According to DFT (PBEsol), BaO6SrZr2 (space group Imm2, no. 44) (-3% (010) biaxial strain, out-of-plane dimension fixed) has a conduction-band effective mass of 0.69 m₀.
At the DFT (PBE) level, Ga3N5Y2 (space group Immm, no. 71) shows a conduction-band effective mass of 0.08 m₀.
At the r2SCAN meta-GGA level, PbBiFeTiO6 (space group Imm2) (+3% biaxial strain in the (001) plane) shows a conduction-band effective mass of 1.43 m₀.
At the DFT (PBEsol) level, Cs2Ni3P2I2 (space group Fmm2) (at 0.5 GPa) shows a conduction-band effective mass of 0.77 m₀.
According to DFT (PBEsol), Cl6Cs2InLi (space group R-3m, no. 166) ((0001) in-plane biaxial strain of -1.6%) has a conduction-band effective mass of 0.70 m₀.
According to WC, AuCl6Na2Y (space group Fm-3m, no. 225) has a conduction-band effective mass of 0.37 m₀.
According to r2SCAN meta-GGA, Ge2HfO8Zr (space group Amm2, no. 38) has a conduction-band effective mass of 0.30 m₀.
At the rSCAN level, GeO8Si2Sn (space group Imm2, no. 44) (+0.5% strain applied along the [010] axis) shows a conduction-band effective mass of 0.33 m₀.
According to AM05, AgGaSSe (space group C2, no. 5) (C2 ordered phase) has a conduction-band effective mass of 0.08 m₀.
At the revPBE+D3(BJ) level, silver(I) bromide (space group Fm-3m, no. 225) (keeping the AgCl lattice) shows a conduction-band effective mass of 0.20 m₀. Experiment gives unstrained AgBr (Fm-3m) an electron mass of 0.289 m_e (polaron mass, low temperature, cyclotron resonance).
According to PBEsol+D3(BJ)-ATM, cubic perovskite yttrium orthoaluminate has a conduction-band effective mass of 0.44 m₀.
At the BLYP level, a two-dimensional crystal of ordered In0.75Ga0.25Te (+3% equibiaxial in-plane strain) shows a conduction-band effective mass of 0.14 m₀.
At the PBEsol+D3 level, tin(IV) nitride (space group I-43d, no. 220) shows a conduction-band effective mass of 0.15 m₀.
At the DFT (PBE) level, Mg6ZnS7 (space group R-3m) (-2.25% biaxial strain in the (0001) plane) shows a conduction-band effective mass of 0.42 m₀.
At the DFT (PBE) level, natisite-type lithium titanium silicate shows a conduction-band effective mass of 2.14 m₀.
At the GFN1-xTB (tight binding) level, GeSi5 (space group P3m1) (-2% uniaxial strain along [0001]) shows a conduction-band effective mass of 0.33 m₀.